Crystal  Symmetry  System  Method  Remark  Result
Zr6MoRh  I4/mmm  -  r2SCAN+D3(BJ)-ATM  -  formation energy -0.21 eV/atom
RbCuF3  I4/mcm  (100) surface, 8.8 Å film  PBEsol  -  surface energy 0.32 J/m2
AgTl3Te2  P21/c  (010) surface, 11.1 Å film  sX-LDA  doubtful: differences from other cells or methods may come from unequal k-meshes, smearings or other settings  electron affinity 3.90 eV
antifluorite dilithium sulfide  -  (110) slab, 16.1 Å slab  PBEsol  -  calculated band gap 3.38 eV
Cd3ZnSe2Te2  Pmm2  In(Cd) (site 1 of 3), 1-in-12 replacement  r2SCAN  -  substitution energy 0.99 eV
Rb2TeBr6 (rubidium hexabromotellurate(IV))  I4/m  -  HSE06  -  formation energy -1.17 eV/atom
MgCd5S4Te2  P3m1  neutral V(S) (site 2 of 4), 36-atom host supercell  HSE06  -  mean outward shift of the defect site's first shell of neighbours -0.276 Å; largest shift of a host atom 0.711 Å
La3Sc2Ge3  P6_3/mcm  -  r2SCAN+SOC  -  density of states within about 0.4 eV of the Fermi level 0.987 states/eV per atom
BaCdBiF  -  (100)-oriented slab, thickness ≈ 9 Å, indices referred to the ordered cell, As substituted for the outermost Bi  HISS  -  ionization energy 2.93 eV
SrRhCoSi2  I-4m2  (100) slab, 6.0 Å slab  r2SCAN  doubtful  density of states within about 0.2 eV of the Fermi level 0.599 states/eV per atom
HfNbSn2S8  P3m1  Br(S) (site 7 of 8), 1-in-24 replacement  r2SCAN-L  doubtful: it includes the strain energy of another functional's geometry  substitution energy 0.31 eV
TiN3Cl3  P-1  Te(Cl) (site 2 of 3), 1-in-12 replacement  PET-OMat-S+D3(BJ) (machine-learned potential)  -  substitution energy 3.28 eV